First-principles data

According to DFT (PBEsol), the (100) face of tetragonal NaBTiO₄ (I-4) (thickness t = 4.9 Å) has an EA of 1.79 eV.